Compound  Space group  System  Method  Remark  Result
ordered TiTa1.5Nb1.5C2  P3m1, #156  uniaxial strain ∥ [0001]: -1.5%  optB88-vdW  -  atomic volume 13.7 A^3/atom
Y2RhZn  P4/mmm, #123  +3% biaxial strain parallel to (001), zero out-of-plane strain  DFT-r2SCAN  doubtful  Fermi velocity averaged over the Fermi surface 4.824 10⁵ m/s
zinc-blende indium monophosphide  F-43m, #216  +2.4% shear, axes [110] and [001]  DFT-PBE  -  mean nearest-neighbour (NN) spacing 2.570 Å; shortest center-to-vertex distance in the P coordination polyhedron 2.570 Å; maximum first-shell P–neighbour separation r_max 2.591 Å
titanium orthosilicate  P2, #3  uniaxial strain ∥ [010]: +2.25%  SevenNet-0 (machine-learned potential)  -  strain energy Es 1.714 meV atom⁻¹; uniaxial stress σ (positive in tension) 1.479 GPa